Computed values

optB88-vdW//rev-vdW-DF2 predicts that the reaction Ru(PF3)* → Ru* + PF3* on Ru(0001) precovered with 5.9 CO per nm² (1.02 nm² cell) (remark: this method puts whole depositions too far uphill) has a reaction energy with each species adsorbed separately of -0.16 eV.
scalar-relativistic PBE0 predicts that an isolated pair of neutral P and Zr atoms (lowest electronic state found, spin-unrestricted) (remark: unlike r2SCAN's) has a net number of unpaired electrons at 1 Å of 1 and a net number of unpaired electrons at 1.5 Å of 1.
DD-PBE0 gives a-Ga2O3:H_i (180-atom sample no. 6) (remark: a learned potential made the glass; the activation energy is too high, to judge by measurements) a macroscopic migration barrier, highest saddle on the easiest long-range path minus deepest-site energy, q = +1 of 1.71 eV.
scalar-relativistic LDA gives the isolated neutral Xe–Os diatomic system (lowest electronic state found, relative to the separate atoms) (remark: not checked against measurements; lacks spin-orbit coupling, which matters here) an interaction energy ΔE_int at 3.25 Å of -0.194 eV.
detailed balance with unit sticking on optB88-vdW//rev-vdW-DF2 predicts that AlF3 on the Al-terminated (110) surface of Al3Ti (remark: the same calculation in rev-vdW-DF2 missed its lab check on binding energies) has a log₁₀ of the desorption rate coefficient in s⁻¹ at 200 °C of -5.7, a log₁₀ of the desorption rate coefficient in s⁻¹ at 300 °C of -1.8 and a log₁₀ of the desorption rate coefficient in s⁻¹ at 400 °C of 0.9.
DFT-HSE06 predicts that the V_Zn–Al_Zn center in ZnO (charge 0, spin 1/2, about C1 symmetry, nucleus: Zn with 4 O at 1.93 to 2.00 Å, 2.0 Å from the atom with the most spin) (remark: the isotropic part lacks core polarization) has a smallest-magnitude principal value of the ⁶⁷Zn hyperfine tensor of -15.7 MHz, a ⁶⁷Zn HFC tensor eigenvalue of intermediate magnitude of -16.9 MHz and a ⁶⁷Zn HFC tensor eigenvalue of greatest magnitude of -21.1 MHz.
r²SCAN ΔSCF gives an O atom (of a hydroxyl; neighbours Zn at 2.12 Å (which has 4 O), Zn at 2.18 Å (4 O), In at 2.22 Å (5 O); H at 0.972 Å; 0.97 Å from the defect) at interstitial H (charge +1; as a hydroxyl; nearest metals Zn at 2.5 Å, Zn at 2.6 Å, In at 2.7 Å, In at 3.0 Å and Zn at 3.3 Å) in amorphous In-Ga-Zn-O (In:Ga:Zn = 5:1:6) (remark: a learned potential made the glass; without the cell's charged background, about 0.2 eV higher per unit of positive charge) an O 1s XPS binding energy shift vs. the mean over O atoms in the defect-free film of 2.00 eV.
DFT-r2SCAN predicts that wurtzite AlN with B on 8.33% of the cation sites ((0001) film at +3% biaxial strain, one quasi-random Al44B4N48 cell, single domain) (remark: not checked against measurements) has an e33 of 2.09 C/m2, an e31 of -0.35 C/m2, an e15 of 0.07 C/m2 and an effective piezoelectric stress coefficient e31,f of a clamped film of -1.08 C/m2.
HSE06 on r²SCAN geometries gives an O atom (bonded to 4 In; 2.70 Å from the defect) at an O vacancy (charge 0; the missing O was bonded to 1 In and 3 Zn; nearest metals In at 1.3 Å, Zn at 1.7 Å, Zn at 2.4 Å, Zn at 2.6 Å and Zn at 3.5 Å) in amorphous oxide of In and Zn in the atomic ratio 1:2 (remark: such values missed their lab check; a learned potential made the glass) a ¹⁷O C_Q of -2.42 MHz.
RPBE on rescaled rev-vdW-DF2 geometries predicts that C in place of one N atom 0.8 Å below the N-terminated ε-TaN(10-11) surface (remark: the same calculation in rev-vdW-DF2 missed its lab check on pure metals; reference state: run without spin, though it may be magnetic) has a segregation energy relative to the equivalent site 4.8 Å below the surface (negative if this site is favored) of 0.35 eV.
DFT-HSE06 gives N on O's site in amorphous InGaZnO4 of low density (5.24 g/cm³) (mean over 3 sites with 2 In + 2 Zn around the defect's anion, Fermi level at the conduction band minimum, against ½N2 and ½O2) (remark: a learned potential made the glass; not checked against measurements, and a related check on crystals missed) a ΔEf (charge -1) of 3.69 eV.
ωB97M-V//ωB97X-D3(BJ) gives gaseous InH(NMe2)2 (name: bis(dimethylamido)hydridoindium) an E(cation, optimized) − E(cation, neutral geometry) of -0.45 eV.